lanthanum gallium germanide (La3Ga3Ge) in Imm2 by PBEsol → density of electronic states g(E) within roughly 0.2 eV on either side of the Fermi level 0.752 states/eV per atom, Hill-averaged shear modulus GH 33.64 GPa, Young's modulus (Voigt–Reuss–Hill average) 85.40 GPa, ν (Hill average) 0.270, longitudinal acoustic velocity (polycrystalline average) 4.009 km s⁻¹, transverse elastic wave velocity in the polycrystal 2.252 km s⁻¹